Calculated properties

compound & case & theory & remark & result \\
\hline
reaction [Zr(OH)$_2$(H$_2$O)$_6$]²⁺ + C$_3$H$_4$O$_4$ ⇌ [Zr(C$_3$H$_3$O$_4$)(OH)(H$_2$O)$_5$]²⁺ + 2 H$_2$O in aqueous solution & ligand, in any protonation state: malonate & r²SCAN-D4/SMD//B3LYP-D4 with 12 explicit outer waters & not checked against measurements, and ωB97M-V/SMD's mean absolute error on binding constants is 1.8 log units & log K at 25 °C 1.0 \\
isolated Mo adatom on Cu(111) with 25% Zn in the top layer & - & r²SCAN+rVV10 & the added element's arrangement is assumed & shortest interatomic distance to Cu at the equilibrium adsorption site (lowest in energy) 2.57 Å; elevation above the unadsorbed surface's outermost atom at the energetically lowest site 1.92 Å; net Bader charge at the lowest-energy adsorption site 0.40 e; absolute value of the Hirshfeld-projected spin moment on the adatom, most stable site 4.09 μ_B \\
hydroxylated m-ZrO$_2$(-111) with 4.5 bridging OH/nm² & band of the bend of OH bonded to two Zr (the lower in wavenumber of 2 such; 3 modes per cell), cell covering 1.3 square nanometres & GGA-PBEsol & not checked against measurements & out-of-plane IR intensity per cell 110 km/mol \\
Al(CH3CH(CH2)CH3)(EtCp) adsorbed on Al/Ir-terminated IrAl(110) & - & r²SCAN+rVV10//rev-vdW-DF2 & the same calculation in rev-vdW-DF2 missed its lab check & formation energy referenced to solid Al and gas-phase CH$_4$ and H$_2$ 6.88 eV \\
an extra Ag atom in amorphous WSi2 & relaxed from the largest voids, mean over sites & r²SCAN & a learned potential made the glass & Bader charge of Ag at the saddle point of the lowest-barrier hop -0.41 e; Ag Bader volume in the transition state for the lowest-barrier migration hop 17.3 Å³; μ(Ag) at the saddle point, lowest-barrier hop 0.0 μ_B; closest-atom distance from Ag at the transition state of the lowest-barrier diffusion hop 2.38 Å \\
SiOCN (amorphous, 11 at% H, model formula Si$_{40}$O$_{40}$N$_{18}$C$_{10}$H$_{14}$) & one NO molecule, energetically preferred site in one glass model, centered 2.82 Å from the nearest atom of the unperturbed network, closest approach O–H at 2.72 Å & PBE0-D3(BJ) on r²SCAN+rVV10 geometries & not checked against measurements; the glass is a bond-switching model; the search can miss sites where the gas takes an electron or reacts & solution energy (relative to the free gas, negative if bound) -0.29 eV \\
glassy InGaZnO$_4$ & Ga atom (bonded to 4 O; 3.19 Å from the defect) at interstitial H (charge -1; as H on metal; nearest metals Zn at 1.7 Å, Ga at 1.7 Å, Zn at 2.7 Å, Ga at 3.2 Å and Ga at 3.2 Å) & LAK on r²SCAN geometries & such values missed their lab check; a learned potential made the glass; usually not the lowest form at this charge; the sign means little, as η is near 1 & C_Q(⁷¹Ga) 10.4 MHz \\
the aqueous cleavage of the Si-N bond of Si(NHSiH3)2(NH2)-NH2 (a cluster model of silicon nitride) by HF with H3O⁺ & 3 further explicit waters, etchant at 1 mol/L, its parts already together, associative path & r²SCAN-D4/SMD//B3LYP-D4 & this method missed its lab check; rough, as its top isn't a saddle; ωB97M-V's Si-N barriers are far below those from measured etch rates & free energy of activation ΔG$_{act}$ (25 °C, max. rise from reactants or any prior minimum) 42.7 kJ mol⁻¹; per-bond log10 TST rate (rate in s⁻¹) for 1 M preassociated etchant at T = 25 °C 5.3 \\